Calculated properties

According to HSE, trigonal Al2In3BP6 in #156 (pressurized to 1.5 GPa) has a volume per atom of 21.1 A^3/atom.
According to DFT-LDA, monoclinic MnCdSe2 in #8 (+1.6% biaxial (001) strain at constant perpendicular cell length) (remark: doubtful) has an orientationally averaged effective hole mass (harmonic average) of 0.321 m_0.
According to r²SCAN, rhombohedral VZr4C3N2 in #166 (remark: doubtful: it includes the strain energy of another functional's geometry) has an enthalpy of formation of -1.34 eV per atom.
At the r²SCAN level, orthorhombic ZnPb2S2Se in #36 shows a unit cell dimension a of 12.03 angstrom, a unit-cell edge length b of 9.217 angstrom, a lattice parameter c of 6.255 angstrom, a ρ_calc of 5.964 g/cm3, a mean nearest-neighbour distance of 2.472 angstrom and a shortest Pb–X distance (X in the first shell) of 2.672 angstrom.
At the GGA-PBEsol level, trigonal Ga3Mg3Si2SbO14 in #150 (remark: doubtful) shows an orientationally averaged effective hole mass (harmonic average) of 3.184 m_0.
According to HSE, cubic K3TeO4F in #215 has a unit cell dimension a of 5.707 angstrom, a ρ_calc of 2.929 g/cm3 and a mean nearest-neighbour distance of 2.244 angstrom.
According to r²SCAN, AuIn2 in Pnma (-2% biaxial strain in the (010) plane) has a unit cell dimension a of 7.369 angstrom, a unit-cell edge length b of 4.303 angstrom, a lattice parameter c of 8.443 angstrom, a ρ_calc of 10.58 g/cm3, a mean nearest-neighbour distance of 2.798 angstrom and a shortest In–X distance (X in the first shell) of 2.739 angstrom. Experiment gives unstrained AuIn2 (Fm-3m) a density of 10.3 g/cm³.
At the r²SCAN level, rhombohedral Ti2SbBi in #166 shows a volume per atom of 22.7 A^3/atom.
According to HSE, trigonal Pt3ZrSe6Te2 in #156 has a calculated bandgap energy of 0.00 eV.
At the GGA-PBEsol level, tetragonal Ir4Ta4LaBa3 in #107 shows an enthalpy of formation of -0.26 eV per atom.
According to TM, Hf3WS6Se2 in C2/m (remark: doubtful: it includes the strain energy of another functional's geometry) has an enthalpy of formation of -1.25 eV per atom.
According to rVV10, triclinic C22H18O2 in #2 (pressurized to 4 GPa) (remark: doubtful) has an electron band mass of 4.05 m_0.